KIrIO₆ in P312, no. 149 was studied in r2SCAN, where its minimum iodine–oxygen bond distance d_min equals 1.93 angstrom, its minimum iridium–oxygen bond distance d_min equals 1.99 angstrom and its minimum potassium–oxygen bond distance d_min equals 2.74 angstrom.
Within r2SCAN+rVV10, C₁₈H₂₀N₈O₂Pd in P1̄, no. 2 is found to have a minimum oxygen–hydrogen bond distance d_min of 0.97 angstrom, a minimum nitrogen–hydrogen bond distance d_min of 1.03 angstrom, a minimum carbon–hydrogen bond distance d_min of 1.08 angstrom, a minimum carbon–nitrogen bond distance d_min of 1.16 angstrom, a distance between nearest carbon atoms of 1.38 angstrom and a minimum palladium–carbon bond distance d_min of 1.98 angstrom.
Within r2SCAN+rVV10, La₅MgTe₈ in I4̄, no. 82 is found to have a minimum magnesium–tellurium bond distance d_min of 3.02 angstrom and a minimum lanthanum–tellurium bond distance d_min of 3.21 angstrom.
MgAg₂Zn in P4/mmm, no. 123 was studied in r2SCAN, where its minimum silver–zinc bond distance d_min equals 2.80 angstrom and its minimum magnesium–silver bond distance d_min equals 2.80 angstrom.